First-principles data

Compound	Space group	System	Theory	Volume [Å³/atom]
NaCN	Cc	under 0.5 GPa	DFT (LDA)	14.5
ordered In0.5Ga0.5P0.75As0.25	R3m	-	MS0	23.8
ZrRuFeGe	F-43m	-	DFT (PBEsol)	14.1
titanium iridium oxide TiIrO4	P-42_1m	-	DFT (PBEsol)	10.5